Computed values

Crystal  Case  Theory  Remark  Result
Si(001) 2x1 (rest of the surface covered with H)  reaction GeCl3* + H* → GeCl2* + HCl(g) (elimination from an adsorbed fragment; the group's Cl leaves with the other site's H) at the two atoms of one dimer (Si-GeCl3 and Si-H), 2.36 nm² cell  r²SCAN+rVV10  not checked against measurements  reaction energy (to the separated products, at the best site found) 2.08 eV
reaction Al(N(CH3)2)I* → AlI* + N(CH3)2* on Al/Cu-terminated η2-CuAl(001) (axes b < c < a)  -  RPBE//rev-vdW-DF2  this method puts whole depositions too far uphill  reaction energy (each species adsorbed separately) 0.52 eV
CHC(O)CC(CH)O* dissociation into CHC(O)CCO* and CH* on Ir(100)  -  RPBE//rev-vdW-DF2  not checked against measurements  reaction energy (each species adsorbed separately) -0.16 eV
H-loss step SiH3N(C(CH3)(NCH3))(CH3)* → SiH2N(C(CH3)(NCH3))(CH3)* + H* on the mixed Sc/Si-terminated ScSi(010) slab (axes c < a < b)  -  RPBE//rev-vdW-DF2  not checked against measurements  reaction energy (each species adsorbed separately) -0.25 eV
PbF2(111) in the β phase  ligand transfer F* + Si(CH3)4 → CH3* + SiF(CH3)3, which hands CH3 to a top Pb atom (originally bonded to 7 F), 1.35 nm² cell  HSE06-D3(BJ)//r²SCAN+rVV10  not checked against measurements; a surface atom is also pulled from its site; may include a rearrangement of the surface  reaction energy (from the separated reactants to the separated products) 0.77 eV; reaction energy (from the separated reactants to the adsorbed products, before desorption) 0.09 eV; desorption energy of the gaseous product 0.68 eV
amorphous SiO2 with a surface OH density of 4.1 nm⁻²  reaction O-H* + O-B(OiPr)2* → (O)2B(OiPr)* + iPrOH (later ligand exchange; following O-H* + B(OiPr)3 → O-B(OiPr)2* + iPrOH; the grafted B is bonded to one O of the surface), 1.45 nm² cell  r²SCAN+rVV10  not checked against measurements; one patch of a glass that a learned potential made  reaction energy (to the separated products) 1.09 eV; reaction energy (to the separated products, at the best site found) 1.03 eV; reaction energy (to the adsorbed products, before desorption) 0.59 eV; desorption energy of the gaseous product 0.49 eV
fluorinated m-ZrO2(-111) at 18.0 F/nm²  etch step *ZrF4 + HCl(g) → *ZrF4-Cl + H (on 1 O), where Cl is shared with Zr (HCl splitting its H-Cl bond), at a site with one Zr that starts bonded to O at 1.97, O at 1.99, O at 2.24, F at 2.02, F at 2.07, F at 2.16 and F at 2.36 Å, 1.33 nm² cell  RPBE//r²SCAN+rVV10  not checked against measurements; the product is barely a minimum; the surface is metastable, as it has a lower form  reaction energy (from the separated reactants to the product) 2.26 eV
reaction of adsorbed SiH4 with adsorbed Cl to give adsorbed SiH3 and adsorbed HCl on Rh(211) pre-covered with 5.6 Cl atoms per nm²  1.07 nm² cell  RPBE//rev-vdW-DF2  not checked against measurements; an adsorbed state may be short-lived; only a state on top of the layer, and a chemisorbed one may have been missed; it may split as it lands  reaction energy (each species adsorbed separately) -1.12 eV
the reaction N2O* → N2* + O* on Mo(110) precovered with 4.5 N(CH3)2 per nm²  1.12 nm² cell  optB88-vdW//rev-vdW-DF2  not checked against measurements; an adsorbed state may be short-lived; it may split as it lands  reaction energy (each species adsorbed separately) -3.42 eV
CHCCHCHC* dissociation into CCHCHC* and CH* on Pt(111)  -  optB88-vdW//rev-vdW-DF2  not checked against measurements  reaction energy (each species adsorbed separately) -0.18 eV
Si2H6* → SiH3SiH2* + H*, Co/Si-terminated CoSi(100), 0.6 iPr-dad nm⁻² precoverage  1.56 nm² cell, iPr-dad: 1,4-diisopropyl-1,4-diazabutadiene  RPBE//rev-vdW-DF2  not checked against measurements; it may split as it lands  reaction energy (each species adsorbed separately) -0.44 eV
dissociation of adsorbed SiH4 into adsorbed SiH3 and adsorbed H on Ni-terminated δ-Ni2Si(100), axes ordered b < a < c, at a CH2CHCH2 precoverage of 2.9 nm⁻²  1.05 nm² cell  rev-vdW-DF2  not checked against measurements; the layer rearranges into a higher form than its reference, and a lower one may exist  reaction energy (each species adsorbed separately) -0.13 eV
unpassivated ZrN(100) surface  etch step ClF3(g) → Cl (on 1 Zr) + 3 F (each on 1 Zr) (ClF3 breaking its Cl-F bond), 1.36 nm² cell  rev-vdW-DF2//r²SCAN+rVV10  not checked against measurements  reaction energy (from the separated reactants to the product) -14.96 eV
amorphous Si52N56H16 (a model of Si-rich SiN:H at 13 at.% H concentration)  reaction Si-Si + HCl → Si-Cl + H-Si of one molecule with one Si-Si bond, at one 2.28 Å bond picked as typical, with the attacked Si bonded to 2 N and 2 Si, and the leaving Si to 2 N and 2 Si at angles of 86°, 102° and 119° to the bond  r²SCAN on r²SCAN+rVV10 geometries  the same calculation in r2SCAN+rVV10 missed its lab check on reaction energies; the glass is a bond-switching model; other bonds change too; the attacked bond doesn't fully break  reaction energy (from the free gas and the empty glass, negative if favourable) 1.00 eV
clean amorphous Al2O3 surface  ligand transfer O* + COCl2 → O-COCl* + Cl*, which hands Cl to a top Al atom (originally bonded to 3 O), 1.11 nm² cell  r²SCAN+rVV10  not checked against measurements; one patch of a glass that a learned potential made; the ligand ends on another atom  reaction energy (from the separated reactants to the product) -2.23 eV
surface decomposition of HCHO* to HCO* + H* on the Al termination of NiAl(100)  -  RPBE//rev-vdW-DF2  not checked against measurements  reaction energy (each species adsorbed separately) -0.22 eV